WC (#187), vacancy-mediated migration of Sb, substituting for W, as a complex with a vacant W site by r2SCAN → Bader charge of Sb in the lowest-energy configuration 1.16 e, magnetic moment of Sb in the lowest-energy state 0 Bohr magnetons, relaxation volume in the lowest-energy state 3.7 Å3, shortest Sb–C interatomic distance in the most stable configuration 2.37 Å, shortest Sb–W interatomic distance in the most stable configuration 2.93 Å
AlAs (F-43m), Si on Al's site at the As core of the 90° Shockley partial, Burgers vector 1/6⟨112⟩, line along ⟨110⟩, glide plane (111), core structure: glide set, with the double-period reconstruction, one defect per 16.1 Å of line by r2SCAN → shortest bond length of Si at the dislocation core in the +1 charge state 2.35 Å, Loewdin partial charge of the silicon atom at the dislocation core, for overall defect charge +1 0.42 e, lowest-energy site to core center distance (q = +1) 6.5 Å, Voronoi excess volume, before segregation, of its most favourable core site at charge +1 -3.6 %
Cl diffusion in the Ru bulk by r2SCAN (remark: this method missed its lab check) → substitutional Cl energy relative to the most stable Cl site there 0.00 eV, ΔE(Cl_Ru–V_Ru) vs. the lowest-energy Cl configuration there 1.20 eV, interstitial or interstitialcy Cl defect energy, with the most stable Cl state there as zero 3.12 eV
the reactant complex of the gas-phase ligand exchange Mo(CH2CHCH2)Cp(CO)2 + AlH(CH3)2 → MoHCp(CO)2 + Al(CH2CHCH2)(CH3)2, singlet by PW6B95-D3(BJ)//ωB97X-D3(BJ) (remark: not checked against measurements) → enthalpy minus the summed enthalpies of the isolated reactants, all at 298 K -50.4 kJ/mol
monoclinic HfO2 (#14), N substitutional on O paired with an Y substitutional on Hf (N_O–Y_Hf), charge +3, spin 1/2, on the O site with 3 Hf at a mean 2.08 Å, about C1 symmetry, nucleus: N with 2 O at 1.34 to 1.36 Å, 2 Hf at 2.47 to 2.58 Å and 1 Y at 2.95 Å, part of the defect and with the most spin by HSE06 → Np↑ − Np↓ in the atom's PAW sphere 0.486 electrons
beta-Si3N4, Os substitutional on Si (Os_Si), charge -1, spin 1/2, about Cs symmetry, nucleus: Si with 4 N at 1.66 to 1.75 Å, 3.09 Å from the atom with the most spin, mean of 2 alike by PBEsol on HSE06 geometries (remark: the isotropic part lacks core polarization) → Fermi-contact hyperfine coupling a for silicon-29 -39.5 MHz, silicon-29 dipolar hyperfine coupling constant (A∥ − A_iso)/2 -1.78 MHz
monoclinic ZrO2 (P21/c), Al on Zr's site next to Ge on Zr's site, charge 0, spin 1/2, about C1 symmetry, nucleus: Ge with 4 O at 1.80 to 1.83 Å, part of the defect, 2.7 Å from the atom with the most spin by r2SCAN on HSE06 geometries (remark: a lower, rearranged state exists) → ⁷³Ge quadrupolar coupling constant -43.9 MHz, net spin within the atom's Voronoi cell -0.006 electrons
amorphous Ga-Zn oxide (Ga:Zn = 1:5), Zn atom (bonded to 4 O; 3.92 Å from the defect) at interstitial H (charge -1; as H on metal; nearest metals Zn at 1.6 Å, Zn at 1.7 Å, Zn at 3.1 Å, Zn at 3.5 Å and Ga at 3.5 Å) by r2SCAN (remark: such values missed their lab check; a learned potential made the glass; usually not the lowest form at this charge; includes a lasting rearrangement of the glass) → ⁶⁷Zn quadrupole coupling constant (C_Q) -32.0 MHz, EFG asymmetry parameter η 0.18
N on Si's site with added H near the interface of SiO2 on Si(001) (model 2), 0.8 Å into the amorphous SiO2 from interface 1 by HSE06 (remark: one site in one model; includes a wider rearrangement of the stack; its rebonding leaves an atom further out short of a bond; its depth differs with its charge; not checked against measurements) → binding energy Eb (> 0 if bound) with respect to the H interstitial 7.0 Å deep in Si, for EF at the Si VBM 1.90 eV, energy gained on trapping H from an interstitial site 7.0 Å deep in the Si with EF at Si midgap 3.03 eV
SiC (P63mc), cleavage on the (10-14) plane, 4H polytype, cut between atomic planes 0.16 Å apart, with Si outermost on one side and C on the other by r2SCAN (remark: may depend on the slab's thickness) → maximum local magnetic moment at large rigid separation 0.86 Bohr magnetons
wurtzite AlN (P63mc), B on Al's site next to a vacancy of N, net spin 1 μB at charge 0 and 0 μB at charge -1 by HSE06 (remark: a lower electronic state was found; such energies were too low in their lab check) → vertical photoionization energy for electron emission from charge state -1 2.70 eV, photon energy of vertical emission on hole capture at charge -1, if radiative 2.89 eV
ZrCl3 adsorbed on Al-terminated D023-ZrAl3(110) by optB88-vdW//rev-vdW-DF2 (remark: the same calculation in rev-vdW-DF2 missed its lab check) → energy of adsorption (negative = exothermic) -2.91 eV, energy of formation from Zr(s), HCl(g) and H2(g) -5.85 eV
N on O's site with added H near the interface of amorphous Al2O3 on amorphous InGa3Zn2O8, 2.5 Å into the amorphous InGa3Zn2O8 from interface 1 by HSE06 (remark: one site in one model; includes a wider rearrangement of the stack; the passivant doesn't stay bonded at the defect; not checked against measurements) → binding energy of H relative to a free H atom (positive if bound), charge state +1 before and after binding 3.50 eV
C-type Y2O3, Bi substitutional on Y (Bi_Y), charge +2, on the Y site with 6 O at 2.28 Å, atom: O with 1 Bi at 2.14 Å and 3 Y at 2.32 to 2.42 Å, 2.1 Å from the defect by r2SCAN ΔSCF (remark: such values missed their lab check) → O 1s XPS chemical shift relative to the defect-free host 1.17 eV, initial-state contribution to the O 1s core-level shift relative to the perfect crystal 1.55 eV, final-state relaxation contribution to the O 1s BE shift from the perfect-lattice value -0.38 eV
2H-MoTe2 (#194), La substitutional on Mo (La_Mo) by G0W0@r2SCAN + r2SCAN+rVV10 relaxation energies (remark: less sure for a partly filled d or f shell; a charge may not be stable; not converged with the cell's size; not checked against measurements) → (2−/3−) charge transition level above the VBM 0.95 eV
elementary step CH3CH2OH* → CH2CH2OH* + H* on CO-covered Ir(111) with 7.8 preadsorbed CO per nm², cell cross-section 1.03 nm^2 by r2SCAN+rVV10//rev-vdW-DF2 (remark: the same calculation in rev-vdW-DF2 missed its lab check on clean surfaces' barriers; the barrier may be too high, as the path starts above the reactants' lowest state; the layer rearranges into a higher form than its reference, and a lower one may exist) → TS energy vs. gas-phase reactant 0.30 eV, ΔEa,app (covered − clean), with gas-phase reference states 0.75 eV